Computed values

According to DFT (PBEsol), carbon at the Σ5 (001) twist grain boundary in body-centered cubic tungsten (one segregated atom for every 1.00 nm² of boundary) (remark: the same calculation in r2SCAN missed its lab check) has a min E_seg vs. interstitial solute in bulk W (E_seg < 0: segregation favored) of -3.70 eV.